[r²SCAN] YRhSb(100) slab (space group #62): surface energy σ = 1.29 J/m²
[r2SCAN+rVV10] BPF6 (space group #1): net magnetic moment μ = 0.00 μ_B/atom
[G0W0 from HSE06] Mo2O3 (molybdenum sesquioxide) (space group #167): smallest same-spin direct gap from G0W0 on top of HSE06 = 2.81 eV, CBM exchange splitting (G0W0, HSE06 starting point) = 0.00 eV, HSE06+G0W0 band gap = 2.75 eV, VBM spin splitting (G0W0, HSE06 starting point) = 0.00 eV
[r²SCAN] Cs2Se2O7(101) slab (space group #4) (remark: perhaps lowered by a distortion): surface energy σ = 0.15 J/m²
[r²SCAN] Y3N (space group #164): V/N = 24.0 Å^3/atom
[r²SCAN] KLi4Ba3H11 (space group #19): net magnetic moment μ = 0.00 μ_B/atom
[r2SCAN+rVV10] IrAsSe4 (space group #10), no spin: E_form = -0.28 eV atom⁻¹
[r²SCAN] V2Cr3Si (space group #129): net magnetic moment μ = 0.65 μ_B/atom
[r²SCAN] SrAgNbO4 (space group #15): calculated minimum direct band gap = 2.92 eV
[HSE] GaAl(OH)2F4 (space group #74): calculated minimum direct band gap = 6.76 eV, volumetric mass density = 2.73 g/cm^3, E_compound − E_competing phases = 28 meV atom⁻¹
[r²SCAN] Ba2Fe2O5 (dibarium ferrite) (space group #1): net magnetic moment μ = 0.00 μ_B/atom
[r2SCAN+U] LiMnRuO4 (space group P3121), element: Li: avg. E_bind per Li atom = 3.80 eV, V_avg for 100% Li extraction = 3.80 V, relative volume increase over the lattice with all lithium extracted = 2.3 %, energy above competing phases after complete Li removal = 178 meV atom⁻¹, maximum strain on full Li extraction = 1.0 %
[r2SCAN+rVV10] ordered BaTe0.2S0.8 (space group #87): E_form = -2.34 eV atom⁻¹
[r2SCAN+U] AuV3O6 (space group #12): volumetric mass density = 6.83 g/cm^3, E_compound − E_competing phases = 42 meV atom⁻¹, electronic density of states at the Fermi level N(EF) = 0.08 per eV per atom
[a fit to the RPA's screening (on r2SCAN's bands)] Sr2O(O3) (space group Cmcm): screening parameter μ = 1.36 Å⁻¹
[r2SCAN+DMFT at 600 K with a fixed double counting, paramagnetic] VMo3S8 (space group #187), double counting: fixed, bands: r2scan, kelvin: 600: band gap of the paramagnetic state from DMFT = 0.0 eV, m*/m_band (DMFT) = 1.45, linear specific-heat coefficient γ (DMFT, per f.u.) = 11.6 mJ/(mol K²), largest dynamically screened local magnetic moment along a single axis in the paramagnetic phase (DMFT) = 0.45 μB, maximum DMFT instantaneous local moment √⟨m_z²⟩ = 1.78 μB
[HSE] CaV6Tc4O24 (space group #148): calculated minimum direct band gap = 2.68 eV, volumetric mass density = 3.48 g/cm^3, E_compound − E_competing phases = -27 meV atom⁻¹
[r²SCAN] YbPaO3 (space group #62) (remark: the magnetic order is undecided): net magnetic moment μ = 0.20 μ_B/atom
[r²SCAN] CrRuP (space group Pnma): bulk modulus B = 189 GPa
[r²SCAN] MnPt2 (space group I4/mmm): V/N = 14.8 Å^3/atom
[r²SCAN] CuS2 (copper disulphide) (space group #12): net magnetic moment μ = 0.00 μ_B/atom
[r²SCAN] Al2C (space group #205): E_form = 0.49 eV atom⁻¹
[r2SCAN+rVV10] AgSbSe (space group #61): V/N = 25.6 Å^3/atom
[r2SCAN+U] Ca4NiO5 (space group #166) (remark: the magnetic order is undecided): maximum on-site magnetic moment = 1.70 μB, magnetic polarization J = 0.18 T, ferromagnetic stabilization energy relative to the lowest competing magnetic order = 0.0 meV per magnetic atom